Computed values

## α-cristobalite SiO<sub>2</sub>(101) surface with 2.4 OSi(CH3)3 and 2.4 OH groups per nm², Zr atom (bonded to 4 Cl, and to O of the surface) of intact adsorbed ZrCl4, surface coverage 0.61 nm⁻²
r2SCAN ΔSCF on r2SCAN+rVV10 geometries results
remark: not checked against measurements; one of several forms of this termination; less sure for a transition metal in a compound
Zr 3d5/2 binding energy shift relative to Zr bonded to 4 Cl in gas-phase ZrCl<sub>4</sub>: -1.48 eV
initial-state contribution to the zirconium 3d5/2 chemical shift from zirconium with 4 bonded chlorine neighbours in ZrCl<sub>4</sub> vapour: -0.51 eV
final-state term of ΔBE(Zr 3d5/2) vs. gas-phase ZrCl<sub>4</sub> (reference Zr bonded to 4 Cl): -0.97 eV

## wet-etch reaction in which HF in water breaks the Si-Si bond of silicon modeled as a SiH(OH)<sub>2</sub>-SiH<sub>3</sub> cluster, 3 additional explicit H₂O, etchant at 1 mol L⁻¹, associative reaction path
ωB97M-V/SMD//B3LYP-D4 results
remark: this method missed its lab check; the change with temperature is unreliable
Gibbs free energy barrier at 80 °C (largest rise from the reactants or any preceding minimum): 77.6 kJ mol⁻¹
log10 of the pseudo-first-order Eyring rate constant per bond in s⁻¹ at 80 °C and 1 mol/L etchant: 1.4

## gas-phase dissociative ionization e⁻ + n-C3F7OCH3 → CH3OCF2CFCF3⁺ (rearranged) + F + 2 e⁻, parent molecule: heptafluoropropyl methyl ether
r2SCAN-D4//ωB97X-D3(BJ) results
thermochemical onset at 0 K: 12.51 eV

## Hf on W's site beside a vacancy of S in free-standing monolayer 2H-WS2
dielectric-dependent range-separated hybrid r2SCAN results
remark: such values missed their lab check
acceptor ionization energy (-/0): 1.14 eV
(-/0) acceptor level below the conduction band: 1.78 eV
(0/-1) charge transition level relative to the vacuum level: -5.29 eV
(2-/-) double acceptor level above the valence band: 2.14 eV
(2-/-) double acceptor level below the conduction band: 0.79 eV
(-1/-2) charge transition level relative to the vacuum level: -4.29 eV